Computed values

cubic Mg-Zr-Ir-Al compound MgZrIrAl (F-43m) was studied in RPA@r2SCAN, where its heat of formation equals -0.7 eV atom⁻¹. Within r²SCAN, hexagonal calcium copper antimonide CaCuSb (P6_3/mmc) is found to have a heat of formation of -0.8 eV atom⁻¹. RbSbTe2 (R3m) was studied in OFR2, where its heat of formation equals -0.5 eV atom⁻¹. Within HSE06, tetragonal Fe-Co-Pd-Ni compound Fe2CoPd2Ni (P4mm) is found to have a heat of formation of -0.2 eV atom⁻¹. Within r²SCAN, In2AlGaS4 (C2) is found to have a heat of formation of -0.8 eV atom⁻¹. cubic Mn-Co-Sn compound Mn2CoSn (F-43m) was studied in HSE06, where its heat of formation equals 0.0 eV atom⁻¹. trigonal O2 S1 Sc2 (P-3m1) was studied in LDA, where its heat of formation equals -3.4 eV atom⁻¹. Experimentally, O2 S1 Sc2 (hexagonal, P63/mmc) has a formation enthalpy of -1828 kJ/mol (298 K). rhombohedral tantalum niobium carbide TaNbC2 (R3m) was studied in HSE06, where its heat of formation equals -0.7 eV atom⁻¹. Within LDA, orthorhombic radium strontium telluride Ra3SrTe4 (Cmmm) is found to have a heat of formation of -1.7 eV atom⁻¹. Within PET-OMAD-S (machine-learned potential), trigonal titanium hafnium tungsten carbide Ti2Hf3WC3 (P3m1) is found to have a heat of formation of -0.6 eV atom⁻¹. tetragonal gold copper gallium selenide AuCuGa2Se4 (I-4) was studied in r²SCAN, where its heat of formation equals -0.5 eV atom⁻¹. Within GGA-PBEsol, cubic Ti-V-Mo-Pt compound TiVMoPt (F-43m) is found to have a heat of formation of -0.5 eV atom⁻¹. Within RPA@r2SCAN, orthorhombic tin phosphide SnP3 (Pmm2) (remark: doubtful: it includes the strain energy of another functional's geometry) is found to have a heat of formation of 0.1 eV atom⁻¹. Within GGA-PBEsol, orthorhombic ytterbium silver ruthenium silicide Yb2AgRu3Si4 (C222) is found to have a heat of formation of -0.7 eV atom⁻¹. Ba2MgO3 (Immm) was studied in WC (remark: doubtful: it includes the strain energy of another functional's geometry), where its heat of formation equals -2.4 eV atom⁻¹. Within r²SCAN, hexagonal Pt-Zn-In compound PtZnIn2 (P6_3/mmc) is found to have a heat of formation of -0.3 eV atom⁻¹. cubic Ir-Cu compound IrCu3 (Pm-3m) was studied in HSE06, where its heat of formation equals 0.2 eV atom⁻¹. Within HSE06, orthorhombic As1 Ga1 In4 Sb4 (Imm2) (remark: doubtful: it includes the strain energy of another functional's geometry) is found to have a heat of formation of -0.2 eV atom⁻¹. Within MACE-MPA-0+D3(BJ) (machine-learned potential), Zr3S2Se4 (P3m1) is found to have a heat of formation of -1.5 eV atom⁻¹. trigonal magnesium cadmium telluride MgCd2Te3 (P3m1) was studied in PET-OMAD-S (machine-learned potential), where its heat of formation equals -0.5 eV atom⁻¹. Within rVV10, CuAlTe2 (Pm) is found to have a heat of formation of -0.2 eV atom⁻¹. rhombohedral bismuth gallium fluoride BiGaF6 (R-3) was studied in HSE06, where its heat of formation equals -2.6 eV atom⁻¹. Within PBEsol+D3(BJ), Al5Bi3Se3 (Pmm2) is found to have a heat of formation of -0.2 eV atom⁻¹. trigonal C4 Mo1 Si3 (P3m1) was studied in r²SCAN, where its heat of formation equals -0.1 eV atom⁻¹.